Calculated properties

1. ordered AlSb0.125As0.875 (No. 216), germanium atom occupying an arsenic lattice site, an ordered alloy, on the 24g site with 4 Al neighbours at a mean 2.47 Å: DD-RSH-CAM (remark: this charge state isn't settled) nearest-neighbor Ge-Al distance (charge state +1) 2.48 Å, Ge dopant offset from the lattice site at q = +1 0.21 Å